DFT results

Zn₂GaAsO₆ in C2/c, no. 15 was studied in r2SCAN shifted to the HSE06 gap, where its refractive index at 589 nm (along a) equals 1.92, its refractive index at 589 nm (along b) equals 1.95 and its refractive index at 589 nm (perpendicular to the ab plane) equals 1.95. Mg8Pt2In in C2/m was studied in r2SCAN, where its colour CIELAB (L*) equals 91, its colour CIELAB (a*) equals 0.00, its colour CIELAB (b*) equals 0.00 and its colour CIELAB (C*) equals 1. Mg5Bi in Cmmm was studied in r2SCAN, where its interband ε2 (0.5 eV) equals 75, its interband ε2 (0.75 eV) equals 47, its interband ε2 (1 eV) equals 51, its interband ε2 (1.25 eV) equals 35, its interband ε2 (1.5 eV) equals 24 and its interband ε2 (2 eV) equals 19. Within r2SCAN, Sc₄CoGe₈ in Pmm2, no. 25 is found to have a mean Bader charge (Sc) of 1.53 e, a mean Bader charge (Co) of -0.63 e and a mean Bader charge (Ge) of -0.69 e. TaFeNiAl in F-43m was studied in r2SCAN, where its interband ε2 (3 eV) equals 19 and its interband ε2 (5 eV) equals 11. Within r2SCAN, URu₄B₄ in I4₁/acd, no. 142 is found to have a permittivity at 633 nm (ε1) of 7.5 and a permittivity at 633 nm (ε2) of 32. Within r2SCAN, Mg₂Ag₅Al₅ in Pmmm, no. 47 is found to have a permittivity at 633 nm (ε1) of -12 and a permittivity at 633 nm (ε2) of 26. Within r2SCAN, Pd₈Ga₂Ge in Immm, no. 71 is found to have an electrons per atom (filled shells, Pd 4d) of 9.3, a band centre from the Fermi level (filled shells, Pd 4d) of -2.83 eV, an electrons per atom (filled shells, Ga 4s) of 1.2, a band centre from the Fermi level (filled shells, Ga 4s) of -7.05 eV, an electrons per atom (filled shells, Ga 4p) of 2.1 and a band centre from the Fermi level (filled shells, Ga 4p) of -3.63 eV. TiPd₂ in Immm, no. 71 was studied in r2SCAN, where its colour CIELAB (L*) equals 76, its colour CIELAB (a*) equals -3, its colour CIELAB (b*) equals -3 and its colour CIELAB (C*) equals 4. Within r2SCAN, Y₅PS₅ in C2/m, no. 12 is found to have a width of hyperbolic range of 0.00 eV and a mean interband ε2 from 800 to 2500 nm of 3.8. Within r2SCAN+rVV10, C₁₂H₁₈IN in P2₁, no. 4 is found to have an electron mass (along b) of 3.8 m_e, an electron mass (at 3° from the normal to the bc plane) of 8.1 m_e and an electron mass (at 3° from c) of 15 m_e. C18H38FeN14Ni in P-1 was studied in r2SCAN+rVV10, where its effective density of valence states at 300 K equals 4.5e+20 per cm³, its distance to the next valence band of its spin equals 0.16 eV and its distance to the valence top of the other spin equals 0.44 eV. Ag₄Cu₆F₁₉ in I23, no. 197 was studied in r2SCAN, where its shear modulus equals 14.8 GPa, its Young's modulus equals 40.8 GPa, its Poisson ratio equals 0.38, its density equals 5.12 g/cm³, its hydrostatic bulk modulus equals 55.5 GPa and its universal anisotropy index equals 1.9. Within r2SCAN+rVV10, Y₂CBr₂ in R3̄m, no. 166 is found to have a mean Bader basin volume (Y) of 14.4 Å³, a mean Bader basin volume (C) of 21.5 Å³ and a mean Bader basin volume (Br) of 33.9 Å³. V₁₂RhAl₃ in Pmmm, no. 47 was studied in r2SCAN, where its resistivity times mean free path along worst axis equals 18.1 ×10⁻¹⁶ Ω m². Sr₂Rh₄SnSb₃ in P4̄m2, no. 115 was studied in r2SCAN, where its states at the Fermi level per eV per atom of its element (Sr 4d) equals 0.43, its states at the Fermi level per eV per atom of its element (Rh 4d) equals 0.63, its states at the Fermi level per eV per atom of its element (Sn 5s) equals 0.038, its states at the Fermi level per eV per atom of its element (Sn 5p) equals 0.41, its states at the Fermi level per eV per atom of its element (Sb 5s) equals 0.034 and its states at the Fermi level per eV per atom of its element (Sb 5p) equals 0.41.